According to DFT (r2SCAN), a Zr(AsO₄)F(110) slab (C2/m, #12) (F termination above O) has a surface energy σ of 0.59 J m⁻².

According to DFT (r2SCAN), a ScMg₂Ag(100) slab (F4̄3m, #216) (a half-occupied layer of ScMg termination above MgAg) has a surface energy σ of 1.09 J m⁻².